First-principles data

r2SCAN with a full core hole gives an O atom (neighbours Ga at 1.87 Å (which has 4 O), Ga at 1.88 Å (4 O), In at 2.13 Å (4 O)) in melt-quenched amorphous InGaZnO4 (quench rate 270 K/ps) (quenched, defect-free, sample ID 1, 1 eV broadening applied, energy calibrant: measured ZnO peak) (remark: not checked against measurements; a learned potential made the glass) an O K-edge peak absorption cross section (single peak) of 1.22 Mb.